Computed values

With HSE06, we obtain for substitutional Ni on the Y site (Ni_Y) in cubic yttrium sesquioxide [Ia-3] (charge 0, spin 1/2, on the Y site with 6 O at a mean 2.28 Å, about Ci symmetry, nucleus: Y with 6 O at 2.23 to 2.34 Å, 3.96 Å from the atom with the most spin, mean of 2 alike) (remark: hardly checked against measurements for such a metal; the isotropic part lacks core polarization) an isotropic ⁸⁹Y hyperfine coupling a of 0.43 MHz and an axial ⁸⁹Y hyperfine coupling b (A∥ = a + 2b) of 0.29 MHz.